According to r²SCAN, an Au substitutional on In (Au_{In}) in rhombohedral ZnInGaO4 (#160) (ordered model, charge q = 0) has an on-site spring constant k_min of gold in the most compliant direction of 13.7 eV/Å², a middle eigenvalue of the on-site force-constant matrix of Au of 31.6 eV/Å² and a maximum principal value of the onsite force-constant tensor Φ_ii of the gold atom of 34.1 eV/Å².
At the GGA-PBEsol level, an Au substitutional on Si (Au_{Si}) in zinc blende Ge0.5Si0.5 (ordered approximant, net defect charge +1 e) (remark: rough, as its electronic state depends on the k-points; the force constants are rough) shows an on-site spring constant k_min of gold in the most compliant direction of 7.4 eV/Å², a middle eigenvalue of the on-site force-constant matrix of Au of 7.4 eV/Å² and a maximum principal value of the onsite force-constant tensor Φ_ii of the gold atom of 12.7 eV/Å².